Computed values

Compound & Space group & Functional & Result \\
\hline
orthorhombic Al$_{2}$CoCr$_{4}$B$_{4}$ & Immm & r2SCAN meta-GGA & bulk elastic modulus 241 GPa \\
trigonal AlGe$_{3}$MoN$_{5}$ & P$\bar{3}$m1 & r2SCAN meta-GGA & volumetric mass density 5.32 g cm⁻³; E$_{compound}$ − E$_{competing}$ phases 73 meV per atom; cohesive energy 4.94 eV per atom; density of states at the Fermi level 0.07 per eV per atom \\